Simulation summary

Formula; Space group; Method; Real part of the dielectric constant at a wavelength of 633 nm; Imaginary part of the dielectric constant at a wavelength of 633 nm
cubic Li4Cu3AcF12; Im-3, No. 204; r²SCAN+U; 2.6; 0.00